DFT results

Calculations on Nb(Hf) in orthorhombic-I HfO₂ (No. 61) with HSE06 hybrid DFT yield a luminescence band width at 300 K for capture of a hole by the defect with charge 0 of 0.65 eV. With HSE06 hybrid DFT, we obtain for F(O) in triclinic ordered Hf₀.₅Ti₀.₅O₂ (No. 2) (2i site at (0.22, 0.08, 0.88)) a luminescence band width at 300 K for capture of a hole by the defect with charge 0 of 0.67 eV.